{"compound": "the reaction CH3CH2OH* → CH3CH2O* + H* on Ru(0001) precovered with 2.0 CH2CHCHCH2 per nm²", "system": "1.02 nm² cell", "method": "RPBE//rev-vdW-DF2", "remark": "the reactant is unbound in this method, so this means little", "activation barrier from the adsorbed reactant [eV]": 0.68}
{"compound": "bare Mo(110)", "system": "band of the umbrella of CH3 bonded to three Mo (mixed with the antisymmetric deformation of CH3 bonded to three Mo; one mode per cell) at the reacting site after the step InMe3 → InMe2* + Me*, 1.1 nm² cell", "method": "r2SCAN+rVV10", "remark": "such values missed their lab check in r2SCAN+rVV10; the product may have lower forms", "harmonic wavenumber [cm-1]": 1240, "harmonic wavenumber with D in place of H [cm-1]": 917}
{"compound": "dissociation of adsorbed CH3CHCHC into adsorbed CH3CCHC and H on Rh(100)", "method": "rev-vdW-DF2", "remark": "this method missed its lab check", "activation barrier from the adsorbed reactant [eV]": 0.75}
{"compound": "Al4Sb3As", "space_group": "P-43m", "system": "P on As's site, an ordered alloy", "method": "DFT-HSE06", "only stable charge [e]": 0.00}
{"compound": "clean InAs(110)", "system": "reaction Be (adatom) + In (top layer) → Be (top layer) + In (adatom) (incorporation of an adatom), 1.57 nm² cell", "method": "r2SCAN+rVV10", "Bader charge of the Be atom (as an adatom) [e]": 1.39, "Bader charge of the Be atom (in the top layer) [e]": 1.58}
{"compound": "monoclinic hafnium oxide", "space_group": "P21/c", "system": "nearest-neighbor Ca_Hf–Cu_i pair, charge 0, spin 1/2, about C1 symmetry, nucleus: Cu with 4 O at 1.90 to 1.94 Å, 1 Ca at 2.52 Å and 1 Hf at 2.58 Å, part of the defect and with the most spin", "method": "PBEsol on HSE06 geometries", "remark": "transition-metal guests' couplings missed their lab check; much of the isotropic part may be the PAW potential's error; the orbital term is left out, and may be large", "isotropic ⁶³Cu hyperfine coupling a [MHz]": -237}
{"compound": "vanadium aluminum carbide", "space_group": "P63/mmc", "system": "bound B–vacancy pair, with the vacancy on the C site,", "method": "RPBE on rescaled r2SCAN geometries", "remark": "not checked against measurements", "log10 of the vacancies per host atom needed to trap half of the B (100 °C)": -46.1, "log10 of the vacancies per host atom needed to trap half of the B (400 °C)": -25.4, "log10 of the vacancies per host atom needed to trap half of the B (800 °C)": -15.8}
{"compound": "acid hydrolysis of the In–N bond in the InN cluster model In(OH)2(H2O)-NHIn(OH)2(H2O) by aqueous H3O⁺", "system": "3 further explicit waters, etchant at 1 mol/L, hydrolysis", "method": "ωB97M-V/C-PCM//B3LYP-D4", "remark": "this method missed its lab check; includes the metal's uptake of water; the metal may hold too few waters; forms with a further bridge, which can be much lower, were left out", "Gibbs energy of the reactant complex relative to the separated reactants (25 °C) [kJ/mol]": -109.1, "Gibbs energy of the transition state relative to the separated reactants (In-N breaks and H transfer, 25 °C) [kJ/mol]": -29.8, "Gibbs energy of the product complex relative to the separated reactants (25 °C) [kJ/mol]": -123.0}
{"compound": "α-Ga2O3 (R-3c) with Sn on 1.56% of the Ga sites (6.5×10²⁰ cm⁻³)", "system": "periodic array of neutral dopants, at the undoped r2SCAN lattice, no spin-orbit coupling", "method": "LAK on r2SCAN geometries", "remark": "not checked against measurements", "shift of the valence band edge on doping (aligned at the host's cores) [eV]": -0.026, "spectral weight kept by the valence band edge [%]": 98, "share of the valence band edge on Sn [%]": 0.1, "shift of the conduction band edge on doping (aligned at the host's cores) [eV]": -0.064, "spectral weight kept by the conduction band edge [%]": 99, "share of the conduction band edge on Sn [%]": 2.2}
{"compound": "Zr(CH3O)(MeCp)2 adsorbed on Al-terminated D023-ZrAl3(110)", "method": "rev-vdW-DF2", "remark": "some starts fell apart, so it may be short-lived", "shortest bond from adsorbate Zr to surface Al [Å]": 2.93, "shortest bond from adsorbate O to surface Al [Å]": 1.90, "longest Zr-C bond length within the adsorbate [Å]": 2.56, "longest C-C bond length within the adsorbate [Å]": 1.50, "Zr-O bond length within the adsorbate [Å]": 2.15, "C-O bond length within the adsorbate [Å]": 1.43}
{"compound": "hydroxylated α-Al2O3(0001), with 15.3 bridging OH per nm²", "system": "reaction O-H* + Sn(tBu)(NMe2)3 → O-Sn(tBu)(NMe2)2* + HNMe2 (first ligand exchange), 1.37 nm² cell", "method": "transition-state theory on HSE06-D3(BJ)//r2SCAN+rVV10", "remark": "r2SCAN+rVV10 missed its lab check on barriers; a lower path may exist", "log10 of the rate constant of crossing the barrier in s⁻¹ (from the adsorbed state, 100 °C)": -0.1, "log10 of the rate constant of crossing the barrier in s⁻¹ (from the adsorbed state, 200 °C)": 2.5, "log10 of the rate constant of crossing the barrier in s⁻¹ (from the adsorbed state, 300 °C)": 4.2, "log10 of the rate constant of crossing the barrier in s⁻¹ (from the adsorbed state, 400 °C)": 5.4}
{"compound": "amorphous phase of InGaZnO4 (3 K/ps quench)", "system": "O atom (neighbours Ga at 1.91 Å (which has 5 O), In at 2.09 Å (6 O), Zn at 2.09 Å (5 O), In at 2.29 Å (6 O)), defect-free, quenched sample 5, 1 eV broadening, energy scale calibrated to ZnO's measured peak", "method": "r2SCAN with half a core hole", "remark": "such values missed their lab check; a learned potential made the glass", "onset of the O K-edge absorption (where the cross-section reaches 0.25 Mb) [eV]": 532.17, "centroid of the O K-edge absorption (over 528 to 548 eV) [eV]": 538.81, "peak energy of the O K-edge absorption (1st of 3 peaks) [eV]": 534.8, "peak energy of the O K-edge absorption (2nd of 3 peaks) [eV]": 537.4, "peak energy of the O K-edge absorption (3rd of 3 peaks) [eV]": 540.0}
{"compound": "pristine Ir(111)", "system": "band of the antisymmetric Si-F stretch of F bonded to Si (the higher in wavenumber of 2 such; one mode per cell) at the reacting site before the step F* + SiF3* → SiF4 (earlier: SiF4 dissociates at its bond to F), 1.0 nm² cell", "method": "DFT-PBEsol", "remark": "not checked against measurements", "infrared intensity (per cell, field normal to the surface) [km/mol]": 0.0}
{"compound": "indium zinc oxide (amorphous, 5 In per 1 Zn)", "system": "In atom (with a share of the trapped electrons; neighbours O at 2.21, 2.26, 2.27 and 2.44 Å; nearest metal Zn at 2.73 Å; 2.05 Å from the defect) at an O vacancy (charge 0; the missing O was bonded to 2 In and 1 Zn; nearest metals Zn at 1.7 Å, In at 2.1 Å, In at 2.5 Å, Zn at 2.7 Å and In at 3.0 Å)", "method": "LAK ΔSCF on r2SCAN geometries", "remark": "not checked against measurements; a learned potential made the glass; it may ionize in a larger cell", "core-level In 3d binding-energy shift (relative to its element's mean in the defect-free film) [eV]": -0.45}
{"compound": "pristine W(110)", "system": "band of the C-C stretch of CH bonded to two C and W (mixed with the bend of CH bonded to two C and W; the higher in wavenumber of 2 such; 2 modes per cell) at the reacting site after the step RuCp2 → Ru(C5H5)* + C5H5*, 1.1 nm² cell", "method": "rev-vdW-DF2", "remark": "not checked against measurements; the product may have lower forms", "infrared intensity (per cell, field normal to the surface) [km/mol]": 0.2}
{"compound": "slab model of the monoclinic ZrO2 (001) surface (P21/c, free-standing, 6 cation layers)", "system": "2×1 cell, bare, doped with 1 Ta for Zr and 1 N for O per 54 Å² cell, dopants in the second cation layer", "method": "one-shot HSE06 on r2SCAN+rVV10 orbitals and geometries", "remark": "not checked against measurements; the k-mesh can miss a band edge", "ionisation energy (face near the dopants) [eV]": 8.64, "ionisation energy (far face) [eV]": 8.38, "electron affinity (face near the dopants) [eV]": 3.57, "electron affinity (far face) [eV]": 3.31, "computed band gap (counting any surface states) [eV]": 5.07}
{"compound": "dissociation of adsorbed AlH(CH3)2 into adsorbed AlH(CH3) and CH3 on Al-terminated Al3Ta(110) with 5.7 preadsorbed I atoms per nm²", "system": "1.4 nm² cell", "method": "RPBE//rev-vdW-DF2", "remark": "an adsorbed state may be short-lived; the layer rearranges into a higher form than its reference, and a lower one may exist; only an estimate, as no saddle converged; further bonds break past the saddle", "activation barrier from the adsorbed reactant [eV]": 0.62}
{"compound": "oxygen vacancy with incorporated hydrogen near the interface between amorphous ZrO2 and the amorphous SiO2 beneath it", "system": "0.3 Å into the amorphous ZrO2 from interface 1", "method": "DFT-HSE06", "remark": "one site in one model", "net spin moment (charge state +1) [μB]": 0.00, "length of the H atom's shortest bond, to Si (charge state +1) [Å]": 1.492, "intrinsic atomic orbital (IAO) charge of the H atom (charge state +1) [e]": -0.22}
{"compound": "NbI5 on NbSi2(10-12) with Si termination and an I precoverage of 5.2 per nm²", "system": "1.53 nm² cell", "method": "optB88-vdW//rev-vdW-DF2", "remark": "a rough estimate, and no saddle; the path's top lies elsewhere", "energy to press the molecule through the layer, relative to the gas [eV]": 1.33}
{"compound": "a single Pd adatom on monolayer MoSe2", "method": "transition-state theory on HSE06//r2SCAN+rVV10 with r2SCAN+rVV10's prefactor", "remark": "the same calculation in r2SCAN+rVV10 missed its lab check on barriers", "rate per path of hopping in the easiest direction (25 °C) [s⁻¹]": 1.9e+07, "rate per path of hopping in the easiest direction (100 °C) [s⁻¹]": 2.3e+08, "rate per path of hopping in the easiest direction (250 °C) [s⁻¹]": 3.9e+09, "rate per path of hopping in the easiest direction (400 °C) [s⁻¹]": 1.9e+10}
{"compound": "bilayer of GaSe-type GaInS2 (S-Ga-In-S from the bottom) on SnS2 in AbC CbbC stacking", "system": "sites lettered from the bottom, anions in capitals, strained to a common lattice", "method": "rev-vdW-DF2", "remark": "not checked against measurements", "energy relative to AbC AccA stacking [meV per unit cell]": 74.96, "interlayer spacing between the facing atomic planes [Å]": 3.704, "electrostatic potential step (vacuum above minus below) [mV]": -318.6}
{"compound": "IrAl", "space_group": "Pm-3m", "system": "Au_Ir", "method": "PBEsol on r2SCAN geometries", "remark": "not checked against measurements", "solution energy (against bulk Au and bulk Ir) [eV]": 1.99}
{"compound": "4H-silicon carbide", "system": "nearest-neighbor Si_C–V_C pair, on the quasi-cubic site of C and the quasi-cubic site of C, net spin 1 μB at charge -1 and 0 μB at charge -2", "method": "HISS", "remark": "the same atoms are lower as another defect; it has rearranged away from the named sites; such values missed their lab check", "vertical photoionization energy (electron release from charge -2) [eV]": 1.21, "vertical emission energy if radiative (hole capture at charge -2) [eV]": 2.47}
{"compound": "elementary step CC(O)CHC(C)O* → CCCHC(C)O* + O* on the Al/Cu-terminated η2-CuAl(001) surface, with cell axes ordered b < c < a", "method": "rev-vdW-DF2", "remark": "this method missed its lab check; the surface itself rearranges", "activation barrier from the adsorbed reactant [eV]": 0.96}
{"compound": "bare Pd(111)", "system": "O atom (bonded to C; O-C 1.14 Å; one of 3 alike) of intact adsorbed Mo(CO)6, coverage 0.95 per nm²", "method": "PBEsol ΔSCF on r2SCAN+rVV10 geometries", "remark": "its lab check passed, but had no case like this; at best metastable, as a reacted form is lower; a charge-transfer final state, so the main line may lie higher", "core-level O 1s binding energy (from the Fermi level, calibrated to one measured line) [eV]": 532.39}
{"compound": "zinc-blende gallium arsenide", "system": "Nb_Ga, net spin 1 μB at charge +1 and 2 μB at charge 0", "method": "DD-r2SCAN", "remark": "such values missed their lab check", "relaxation energy (charge +1, from the geometry of charge 0) [eV]": 0.10, "Huang Rhys factor (charge +1, from the geometry of charge 0)": 4.7, "effective phonon energy (charge +1, along the +1/0 configuration coordinate) [meV]": 20, "relaxation energy (charge 0, from the geometry of charge +1) [eV]": 0.10, "Huang Rhys factor (charge 0, from the geometry of charge +1)": 4.6, "effective phonon energy (charge 0, along the +1/0 configuration coordinate) [meV]": 21}
{"compound": "gas-phase abstraction Ru(cod)(CO)3 + CH3 → Ru(cyclo[CH2CH2CHCHCH2CHCHCH])(CO)3 + CH4", "system": "cod: 1,5-cyclooctadiene", "method": "transition-state theory with Eckart tunneling on ωB97M-V//ωB97X-D3(BJ)", "remark": "not checked against measurements", "log10 of the reaction probability per collision (100 °C, high-pressure limit)": -8.2, "log10 of the reaction probability per collision (200 °C, high-pressure limit)": -7.4, "log10 of the reaction probability per collision (300 °C, high-pressure limit)": -6.9, "log10 of the reaction probability per collision (400 °C, high-pressure limit)": -6.5}
{"compound": "pre-reaction complex of the gas-phase ligand exchange TaH2F3 + AlH3 → TaH3F2 + AlH2F", "system": "singlet", "method": "ωB97M-V//ωB97X-D3(BJ)", "remark": "not checked against measurements", "enthalpy at 298 K relative to the separated reactants [kJ/mol]": -132.3}
{"compound": "N_S-doped HfS2 (P-3m1) at 5.56% site fraction, 1.7×10²¹ N/cm³", "system": "bulk layered crystal, periodic array of neutral dopants, at the undoped r2SCAN+rVV10 lattice", "method": "r2SCAN+rVV10", "remark": "not checked against measurements", "mean linear lattice strain if the cell were freed [%]": -0.862, "lattice strain along c if the cell were freed [%]": -1.848, "lattice strain perpendicular to c if the cell were freed [%]": -0.369, "linear lattice strain per dopant density [Å³]": -5.21, "computed change in the band gap from the dopants' lattice strain alone [eV]": -0.109}
{"compound": "substitutional F on the O site in amorphous Ga-Zn-O (Ga:Zn = 5:1)", "system": "at an O site originally bonded to Ga at 1.84 Å, Ga at 1.88 Å, Ga at 1.90 Å, Fermi level at the conduction band minimum, against ½F2 and ½O2", "method": "HSE06 (relaxed in HSE06)", "remark": "a learned potential made the glass; not checked against measurements; one site in one model", "formation energy (charge +1) [eV]": 0.29}
{"compound": "amorphous 2:3:1 indium-gallium-zinc oxide", "system": "O atom (bonded to 2 In and 2 Ga; 2.46 Å from the defect) at interstitial H (charge -1; as H on metal; nearest metals Ga at 1.9 Å, Ga at 2.0 Å, In at 2.0 Å, Zn at 2.6 Å and In at 3.3 Å)", "method": "LAK on r2SCAN geometries", "remark": "such values missed their lab check; a learned potential made the glass; usually not the lowest form at this charge", "quadrupole coupling C_Q of ¹⁷O [MHz]": -3.25}
{"compound": "amorphous In-Ga oxide (In:Ga = 1:5)", "system": "O atom (bonded to 1 In and 2 Ga; 3.65 Å from the defect) at an O vacancy holding one H (charge -1; as H on metal; the missing O was bonded to 4 Ga; nearest metals Ga at 1.4 Å, Ga at 1.8 Å, Ga at 2.3 Å, Ga at 2.5 Å and Ga at 3.3 Å)", "method": "DFT-r2SCAN", "remark": "such values missed their lab check; a learned potential made the glass; it may ionize in a larger cell; metals trap two of the electrons, and in HSE06 such forms are almost never as stable as charge +1", "quadrupole coupling C_Q of ¹⁷O [MHz]": 4.86, "field-gradient asymmetry η": 0.86}